Simulation summary

| Formula | Space group | Method | Remark | Net magnetic moment [μB per atom] |
|---|---|---|---|---|
| ScZrNi | Fmmm | r²SCAN | - | 0.00 |
| MoO2Cl2 | P21 | r²SCAN+D4 | - | 0.00 |
| CuNaO2 | #12 | GGA-PBEsol | - | 0.00 |
| Pb2Pd2As | #36 | r²SCAN+rVV10 | - | 0.00 |
| Pt2YB2C | #139 | r²SCAN | - | 0.00 |
| MgBr2 | #164 | r²SCAN+rVV10 | - | 0.00 |
| AlCaGeH | #166 | r²SCAN+rVV10 | - | 0.00 |
| rock-salt SrO | - | r²SCAN+rVV10 | - | 0.00 |
| BiNa2Rb | #225 | r²SCAN+rVV10 | - | 0.00 |
| LaNaTe2 | #166 | r²SCAN+rVV10 | - | 0.00 |
| OsHoSi | #62 | r²SCAN | 4f moments left out | 0.00 |
| TlSe | #225 | GGA-PBE | - | 0.00 |